Calculated properties

At the optB86b-vdW level, Li3Lu3SeS5 [Cm] (remark: doubtful: it includes the strain energy of another functional's geometry) shows an alloy formation enthalpy from the R-3m parent compounds LiLuS<sub>2</sub> and LiLuSe<sub>2</sub> of 3.750 meV/atom.